Calculated properties

| Compound | Case | Method | Remark | Result |
|---|---|---|---|---|
| gaseous 4-ClC6H4NH2⁺ | doublet, cation of: 4-chloroaniline | ωB97X-D3(BJ) | - | Hirshfeld charge of the NH2 group 0.33 e; lowest Hirshfeld charge on any C atom not bonded to H 0.07 e; maximum Hirshfeld charge on a single C atom with no attached H 0.12 e; Hirshfeld group charge of each CH 0.09 e; q_Hirshfeld(Cl) 0.12 e; NH2 group Hirshfeld spin population 0.26 |
| Cu atom dissolved interstitially in amorphous Zr2Al2O7 | defect charge -1, energetically preferred site of each cell, arithmetic mean over cells | r2SCAN | a learned potential made the glass; charge or spin leaves the guest in some cells | Bader charge of Cu 0.29 e; total spin magnetic moment 0 μB |
| Si0.5Ge0.5(100) with coadsorbed OH (on every dimer Si) and H (on every dimer Ge) in an alternating-side pattern along the row | etch step (*Ge)(*GeH)(*Si)Si(OH) + HBr(g) → (*Ge)(*GeH)SiBr(OH) + *SiH (HBr breaking the Si-Si back bond), reacting Si initially bonded to O (1.66 Å), Si (2.36 Å), Ge (2.40 Å) and Ge (2.47 Å), breaking the 2.36 Å bond, cell area 1.22 nm² | HSE06-D3(BJ)//r2SCAN+rVV10 with a ωB97M-V cluster correction | r2SCAN+rVV10 missed its lab check on barriers; a lower path may exist; one random arrangement of the alloy; other bonds change too | reaction barrier measured from the adsorbed initial state 1.33 eV; barrier height relative to the separated reactants 0.87 eV; reverse barrier height 1.58 eV |
| the gas-phase reaction TiCp2Me2 → TiCpMe2 + Cp | - | a collision-limit estimate on ωB97M-V//PBE0-D3(BJ) | not checked against measurements; unsure, as CCSD(T) disagrees | upper bound on log10(k∞/s⁻¹) at 200 °C -10.9; upper bound on log10(k∞/s⁻¹) at 300 °C -5.2; upper bound on log10(k∞/s⁻¹) at 400 °C -1.1 |
| decomposition of the SiCl adsorbate to Cl and Si adatoms on silicon-terminated tetragonal MoSi2(112) | - | r2SCAN+rVV10//rev-vdW-DF2 | the same calculation in rev-vdW-DF2 missed its lab check; the surface itself rearranges; the saddle has no imaginary mode on a rigid slab; the saddle is mainly another motion than the bond's breaking | Ea from the adsorbed reactant 0.52 eV |
| gaseous NbFCl | name: chlorofluoroniobium | CCSD(T)//ωB97X-D3(BJ) | not checked against measurements | first vertical ionization energy 8.32 eV; IE_ad 8.17 eV; vertical electron affinity 1.16 eV |
| amorphous Si3N4 with surface densities of 4.3 NH2 and 4.3 NH per nm² | reaction N-H* + HfCl4 → N-HfCl3* + HCl at a full inhibitor layer of 2,2,6,6-tetramethyl-3,5-heptanedione (enol) (bound by Hthd + NH2* → C11H19O2* + NH3; 1.7 per nm²), less one molecule per cell,, 1.16 nm² supercell, gas pressure 10 Pa | transition-state theory on optB88-vdW//r2SCAN+rVV10 | not checked against measurements; its edge-sharing tetrahedra may be unusually reactive; one patch of a glass that a learned potential made; the reference layer relaxed to a lower form; the slab has a lower form; with estimated vibrations | log10 of the site-normalised net rate (s⁻¹) at 150 °C, parallel reactions not considered -1.0; log10 of the site-normalised net rate (s⁻¹) at 250 °C, parallel reactions not considered 1.7; log10 of the site-normalised net rate (s⁻¹) at 350 °C, parallel reactions not considered 3.4 |
| amorphous In-Ga-Zn oxide (In:Ga:Zn = 5:1:3) | O atom (bonded to 1 In, 1 Ga and 1 Zn at 1.85 to 2.10 Å), defect-free, quenched sample 4 | r2SCAN with semicore states | such values missed their lab check; a learned potential made the glass | electric quadrupole coupling constant C_Q of the O-17 nucleus 4.65 MHz |